Within r2SCAN with HSE06 band edges, the point defect Eu_Y in 4M-yttrium fluoroselenide (site 2e at 0.54 0.25 0.37) is found to have a transition level above valence band (0/-1) of 1.31 eV and a transition level below conduction band (0/-1) of 1.74 eV.
Within r2SCAN+rVV10, the (103) surface of Sc2Te3 (Fddd) (ending in Sc2Te3 over Sc2Te3) is found to have a surface energy of 0.51 J/m2.